{"compound": "Rb2Sn(OH)6", "space_group": "R-3", "method": "r2SCAN+rVV10", "net magnetic moment μ [μB per atom]": 0.00}
{"compound": "spinel CoCr2O4", "space_group": "Fd-3m", "system": "temperature: 300, mass of: Cr, mass: 69.7", "method": "Boltzmann equation in r2SCAN+U, with Cr's mass set to 69.7", "mean phonon Γ/ω at 300 K (r2SCAN+U BTE, atomic mass of one species altered) [%]": 0.45, "fraction of κL due to wave-like tunneling at 300 K from the r2SCAN+U Boltzmann transport equation with one element's atomic mass altered [%]": 1.01, "τ_4ph⁻¹/τ_tot⁻¹ of heat-carrying modes (300 K, BTE, r²SCAN+U, modified mass for one element) [%]": 3.1, "mean free path above which phonons carry half of the heat at 300 K (Boltzmann transport equation, r²SCAN+U, altered mass for one element) [nm]": 238.0}